Simulation summary

Q: What does Boltzmann equation in PET-MAD, on a structure that the potential relaxed and DFT didn't give for CuTaO3 (C2/m) (temperature: 300)?
A: The average κ_L at 300 K (MLIP, BTE) is 2.81 W m-1 K-1, the lattice thermal conductivity along the most conductive direction at 300 K from the Boltzmann transport equation with a machine-learned potential is 4.51 W m-1 K-1, the lattice thermal conductivity along the least conductive direction at 300 K (BTE, machine-learned potential) is 1.45 W m-1 K-1, the κ_L,max/κ_L,min at 300 K (MLIP, BTE) is 3.12, the average lattice thermal conductivity without isotope scattering at 300 K from the Boltzmann transport equation with a machine-learned interatomic potential is 2.81 W m-1 K-1 and the mean frequency-normalised phonon linewidth at 300 K from MLIP-based Boltzmann transport is 3.30 %.

Task: estimate the Boltzmann equation in PET-OMat, on a structure that the potential relaxed and DFT didn't result for FeNbO4 (C2/m) (temperature: 300, grain: 50) (remark: without scattering by spins).
Answer: average κ_L at 300 K (MLIP, BTE) 8.16 W m-1 K-1, lattice thermal conductivity along the most conductive direction at 300 K from the Boltzmann transport equation with a machine-learned potential 10.59 W m-1 K-1, lattice thermal conductivity along the least conductive direction at 300 K (BTE, machine-learned potential) 6.78 W m-1 K-1, κ_L,max/κ_L,min at 300 K (MLIP, BTE) 1.56, average lattice thermal conductivity without isotope scattering at 300 K from the Boltzmann transport equation with a machine-learned interatomic potential 8.16 W m-1 K-1 and a-axis lattice thermal conductivity at 300 K (BTE, machine-learned potential) 7.08 W m-1 K-1

Task: estimate the Boltzmann equation in PET-MAD, on a structure that the potential relaxed and DFT didn't result for GaPSe2S2 (P21/c) (temperature: 300).
Answer: average κ_L at 300 K (MLIP, BTE) 1.52 W m-1 K-1, lattice thermal conductivity along the most conductive direction at 300 K from the Boltzmann transport equation with a machine-learned potential 3.10 W m-1 K-1, lattice thermal conductivity along the least conductive direction at 300 K (BTE, machine-learned potential) 0.39 W m-1 K-1, κ_L,max/κ_L,min at 300 K (MLIP, BTE) 8.00, average lattice thermal conductivity without isotope scattering at 300 K from the Boltzmann transport equation with a machine-learned interatomic potential 1.54 W m-1 K-1 and mean frequency-normalised phonon linewidth at 300 K from MLIP-based Boltzmann transport 1.67 %

Task: estimate the Boltzmann equation in PET-MAD, on a structure that the potential relaxed and DFT didn't result for rhombohedral ordered Mg0.5Hg0.5Te (No. 160) (temperature: 300).
Answer: average κ_L at 300 K (MLIP, BTE) 2.23 W m-1 K-1, lattice thermal conductivity along the most conductive direction at 300 K from the Boltzmann transport equation with a machine-learned potential 2.35 W m-1 K-1, lattice thermal conductivity along the least conductive direction at 300 K (BTE, machine-learned potential) 1.97 W m-1 K-1, κ_L,max/κ_L,min at 300 K (MLIP, BTE) 1.19, average lattice thermal conductivity without isotope scattering at 300 K from the Boltzmann transport equation with a machine-learned interatomic potential 2.25 W m-1 K-1 and mean frequency-normalised phonon linewidth at 300 K from MLIP-based Boltzmann transport 3.90 %